Calculated properties

Within PBEsol, Tl₂CdGeS₄ (I4̄2m) is found to have a formation energy of -0.4 eV per atom.
Within PBEsol, Ag2Cu5 (I4/mmm) (started as Immm) is found to have a volume of 13 Å³ per atom.
Within LDA, TiRuRhAl (F4̄3m) (biaxial ε_∥ = +2.4%, (110) plane) is found to have a volume of 14 Å³ per atom.
Within PBEsol, gallium tantalate (Imm2) is found to have an electron effective mass of 0.87 electron masses.